Calculated properties

rev-vdW-DF2 run on O8RhSSe (Cm, No. 8), pressurized to 2 GPa finished: longest O–X distance (X = first-shell neighbor) = 1.985 angstrom, ΔV/V = -8.477 %
rev-vdW-DF2 run on Se10V2Zr3 (C2/m, No. 12) finished: ΔHf = -1.06 eV/atom